formula & symmetry & system & functional & remark & calculated band gap [eV] \\
\hline
PbSnTeSe & P21/m & +2.4% shear strain between [100] and [010] & HISS+SOC & doubtful: the cell may not be fully relaxed & 0.67 \\
Ni$_{4}$ZrMg & #216 & - & PBEsol+SOC & - & 0.00 \\
ZrLi$_{2}$Rb$_{2}$Te$_{4}$ & #21 & - & B1WC & - & 2.46 \\
PtBaNa$_{2}$O$_{4}$ & #119 & - & HSE06 hybrid DFT & doubtful & 0.42 \\
AlPO$_{2}$S$_{2}$ & #1 & - & MS2 & - & 3.99 \\
NaTaF6 & P42/mcm & - & vdW-DF & - & 6.23 \\
AlLuB$_{2}$O$_{6}$ & #148 & - & DFT (PBEsol) & - & 5.75 \\
PdV & #51 & uniaxial strain ε = +1.5% along [100] & HSE06 hybrid DFT & - & 0.00 \\